compound; space group; theory; result
AgV2(PO4)(P2O7); C2/c; r²SCAN+U; "first-neighbor distance r(P–O) 1.51 Å; first-neighbor distance r(V–O) 1.91 Å; first-neighbor distance r(Ag–O) 2.46 Å"
La6SiP2Te3; C2/m; r²SCAN+rVV10; DOS at the Fermi level 0.39 per eV per atom
SrCmI4; C2/c; r²SCAN+rVV10; net magnetic moment 0.00 μB per formula unit
Ba2PtIn7; P-4m2; DFT-r2SCAN; "volume-normalised absorption cross-section of a small spherical particle in water over 400–700 nm 17 μm²/μm³; volume-normalised absorption cross-section of a small spherical particle in water over 700–1350 nm 5.5 μm²/μm³"
AgAuF4; Immm; r²SCAN+rVV10; "in-plane conduction-band effective mass 2.6 m_0; conduction-band density-of-states effective mass 7.1 m_0; NC (300 K) 4.7e+20 cm^-3; ΔE to next CB 1.75 eV; effective mass (holes) 6.5 m_0; hole eff. mass (in-plane) 4.4 m_0"
Y2Ru2Zn; C2/c; DFT-r2SCAN; "EFG tensor eigenvalue Vzz for Y 7.09 ×10²¹ V/m²; EFG asymmetry parameter η at the Y site 0.62; EFG tensor eigenvalue Vzz for Ru 5.33 ×10²¹ V/m²; EFG asymmetry parameter η at the Ru site 0.75; magnitude of CQ(Ru) 59.3 MHz; highest ν_NQR(Ru) 16.3 MHz"
Ti3Ni7P4; C2/m; DFT-r2SCAN; average volume per atom 11.8 Å³ per atom
LaRh4Bi; F-43m; DFT-r2SCAN; average volume per atom 18.3 Å³ per atom